DFT results

Compound & Symmetry & Method & Result \\
\hline
NaSrP & P-62m & HSE06 & ΔH$_{f}$ -0.90 eV/atom \\
KBeNbO4 & Pna21 & r²SCAN & optical permittivity ε$_{opt}$ 2.89; lowest zone-centre optical mode frequency -51 cm-1; wavenumber of the highest vibrational mode at the Brillouin zone center with TO–LO splitting 1010 cm-1 \\
BaPd$_{3}$Zn$_{2}$ & P6/mmm & PBEsol & resistivity ρ at 300 K 9.3 micro-ohm cm \\
MgGeO$_{3}$ & R32 & r²SCAN & electron density-of-states effective mass 0.33 m_0; effective electron mass m$_{n}$* in the direction of lowest mass 0.34 m_0; heaviest principal electron mass 0.35 m_0; vertical energy gap from the conduction band edge to the next band up 3.91 eV; valence-band DOS effective mass 18.51 m_0; m$_{h}$* along the lightest direction 4.03 m_0 \\